* Si0.5Ge0.5(100)-(2×1), with one H on each dimer atom, reaction Mo(CO)6 → Mo(CO)5* + CO, 1.22 nm² cell: ωB97M-V//r²SCAN+rVV10 (remark: not checked against measurements; one random arrangement of the alloy) energy change of reaction from isolated reactants to adsorbed products 0.00 eV, reaction energy from the separated reactants to the separated products 0.24 eV, gaseous product desorption energy 0.24 eV
* CH3C(C)CH* → CH3CC* + CH* on Ni(111): r²SCAN+rVV10//rev-vdW-DF2 (remark: not checked against measurements) energy change of the surface reaction, each species adsorbed on its own 0.02 eV